Calculated properties

Crystal & System & Theory & Normal kinetic energy of the F atom at 6.86 fs [eV] & Normal kinetic energy of the F atom at 15.21 fs [eV] & Normal kinetic energy of the F atom at 24.21 fs [eV] & Normal kinetic energy of the F atom at 37.71 fs [eV] & Normal kinetic energy of the F atom at 54.21 fs [eV] & Normal kinetic energy of the F atom at 72.21 fs [eV] \\
\hline
Si(111) with singly terminated top-layer atoms (5.2 per nm² carrying F instead of H, any others keeping H) & recoil ejection of F from the surface, kick along the outward normal to the F atom, which has 1 F-Si bond to the surface and is outermost, 1.15 nm² cell at 0 K, one trajectory after a recoil of 6.702 eV & r²SCAN molecular dynamics & 4.98 & 3.06 & 1.88 & 1.15 & 0.81 & 0.65 \\